DFT-HSE06 predicts that MgCdGe2O6 (C2/c) has a calculated energy gap of 3.73 eV.
DFT-r2SCAN gives Sc3RuZn2 (Cmmm) an interband ε2 at 3 eV of 13 and an interband ε2 at 5 eV of 8.9.
r2SCAN+rVV10 gives CH5B9Br5Cs (P4/nmm) a C11 of 17.1 GPa, a C12 of 9.2 GPa, a C13 of 10.3 GPa, a C33 of 15.8 GPa, a C44 of 8.4 GPa and a C66 of 8.3 GPa.
DFT-r2SCAN gives TiMn2Pt9 (P4/mmm) a m(Ti) of -0.06 μ_B and a m(Mn) of 4.10 μ_B.
DFT-r2SCAN predicts that K4PbO4 (P-1) has a conduction-band effective mass at 7° from [1−11] of 0.57 mₑ, a conduction-band effective mass at 23° from [1−1−1] of 0.59 mₑ and a conduction-band effective mass at 20° from [11−1] of 0.61 mₑ.
DFT-r2SCAN predicts that Pu2PoO6 (P-3m1) has a size of the spin moment per plutonium atom with spin-orbit interaction included of 3.46 μ_B.
DFT-r2SCAN predicts that HfPd6Al5 (Immm) (remark: metallic, and in good metals electrons carry most of the heat) has a B/G ratio of 3.45, a longitudinal sound velocity vL of 5.14 km s⁻¹, a sound velocity vT (shear mode) of 2.35 km s⁻¹, a Debye velocity of 2.65 km s⁻¹, a θ_Debye of 320 K and a κph,min of 0.90 W/(m·K).
r2SCAN shifted to the HSE06 gap gives SrSiN2 (Cmce) a photon energy at which the direct absorption coefficient reaches 1 μm⁻¹ of 4.54 eV, a calculated absorption onset relative to the band gap of 0.73 eV, a photon energy at which the direct absorption coefficient reaches 10 μm⁻¹ of 5.24 eV, a direct absorption coefficient at 589 nm of 0.00 per μm and a theoretical maximum power conversion efficiency of a 0.5 μm thick solar cell from direct absorption of 0.0 %.
r2SCAN+rVV10 gives CsKCdI4 (P21/m) an I 5p orbital occupancy per atom of 5.6 and a centroid of the occupied I 5p PDOS (E_VBM = 0) of -1.13 eV.
DFT-r2SCAN gives Pd6GaSb (P4/mmm) a Drude plasma energy ħΩ_p of 2.08 eV, a vF,rms of 3.08 ×10⁵ m/s, a bulk resistivity × electron mean free path of 41.7 ×10⁻¹⁶ Ω m², a minimum plasma frequency of 2.01 eV, an ωp,max of 2.12 eV and an electrical resistivity times electron mean free path (ρ·λ) for transport along the best axis of 40.5 ×10⁻¹⁶ Ω m².
DFT-r2SCAN predicts that Zr4AlSnN2 (P-6m2) has a 450 nm reflectance of 55 %, a 550 nm reflectance of 54 %, a 633 nm reflectance of 49 % and a 650 nm reflectance of 49 %.
r2SCAN+rVV10 predicts that Na2BiInTe4 (P2/m) has a calculated spin-orbit-corrected direct band-gap energy of 0.54 eV.
r2SCAN+rVV10 gives TiNbS4 (P2/m) an elastic shear modulus of 23.9 GPa, a modulus of elasticity in tension of 60.8 GPa, a transverse contraction ratio of 0.27, a theoretical density of 3.74 g/cc, a bulk modulus of 35.2 GPa and a universal elastic anisotropy index of 11.
DFT-HSE06 gives NiNbO4 (P2/c) a calculated energy gap of 1.48 eV.
DFT-r2SCAN gives Na15Pb4 (I-43d) a saturation magnetization of 0.014 T and a spin polarisation P(EF) of -36 %.
DFT-r2SCAN gives CaIn2Ga (P4/mmm) a 450 nm reflectance of 82 %, a 550 nm reflectance of 83 %, a 633 nm reflectance of 83 % and a 650 nm reflectance of 83 %.